NaCdSb (sodium cadmium antimonide) [Pnma, No. 62], under biaxial strain of +1.6% in the (001) plane, other dimensions fixed by MACE-MPA-0 (machine-learned potential) → lowest optical phonon at the zone centre (negative if imaginary) 36.51 cm⁻¹
SmFe₂Pb₂ intermetallic [I4/mmm, No. 139] by SevenNet-0 (machine-learned potential) → lowest optical phonon at the zone centre (negative if imaginary) -50.93 cm⁻¹
wurtzite aluminum arsenide by SCAN → lowest optical phonon at the zone centre (negative if imaginary) 79.53 cm⁻¹
Hg5SSe2Te2 [R3m] by Stillinger-Weber (force field) → lowest optical phonon at the zone centre (negative if imaginary) 24.13 cm⁻¹
CoCuAl₂ intermetallic [P2/m, No. 10] by DFT (PBEsol) → lowest optical phonon at the zone centre (negative if imaginary) 121.7 cm⁻¹
Li₄FeF₇ (lithium iron fluoride) [F-43m, No. 216] by DFT (PBE) → lowest optical phonon at the zone centre (negative if imaginary) 87.38 cm⁻¹
BaSrZrTiO₆ [Pmmm, No. 47] by MACE-MPA-0 (machine-learned potential) → lowest optical phonon at the zone centre (negative if imaginary) -293.6 cm⁻¹
GaAlNP [P3m1, No. 156] by PET-OMat-S (machine-learned potential) → lowest optical phonon at the zone centre (negative if imaginary) 122.7 cm⁻¹
CaMgH₄ (calcium magnesium hydride) [P2₁/m, No. 11], under biaxial strain of -2.25% in the (010) plane, other dimensions fixed by PET-OMat-S (machine-learned potential) → lowest optical phonon at the zone centre (negative if imaginary) 103.5 cm⁻¹
GeSi₃ [P-4m2, No. 115], under biaxial strain of +2.4% in the (100) plane by r2SCAN meta-GGA → lowest optical phonon at the zone centre (negative if imaginary) 138.8 cm⁻¹
WMoS₄ (tungsten molybdenum sulfide) [P-6m2, No. 187], under biaxial strain of +2.25% in the (0001) plane, other dimensions fixed by PBE+D3(BJ) → lowest optical phonon at the zone centre (negative if imaginary) 29.30 cm⁻¹, mean electronic relative permittivity 12.38
HfSiSe (hafnium silicon selenide) [P4/nmm, No. 129], under biaxial strain of -1% in the (001) plane by r2SCAN meta-GGA → lowest optical phonon at the zone centre (negative if imaginary) 81.77 cm⁻¹
GeSb₂SeTe₃, 2D sheet, ε_biax = +1% in plane by PET-OMAD-S (machine-learned potential) → lowest optical phonon at the zone centre (negative if imaginary) 37.68 cm⁻¹
La₂YLuO₆ (lanthanum yttrium lutetium oxide) [P3m1, No. 156] by SevenNet-l3i5 (machine-learned potential) → lowest optical phonon at the zone centre (negative if imaginary) 56.15 cm⁻¹
L12 Au₃Cu, under biaxial strain of +1% in the (001) plane by PET-OMat-S (machine-learned potential) → lowest optical phonon at the zone centre (negative if imaginary) 72.99 cm⁻¹
Sb₂InP₃ [P-6m2, No. 187] by MACE-MPA-0 (machine-learned potential) → lowest optical phonon at the zone centre (negative if imaginary) 57.36 cm⁻¹